Computed values

| formula | symmetry | functional | V/N [Å3/atom] |
|---|---|---|---|
| trigonal ordered Ga₀.₂₅Al₀.₇₅As₀.₂₅Sb₀.₇₅ | P3m1 | DFT (LDA) | 26.8 |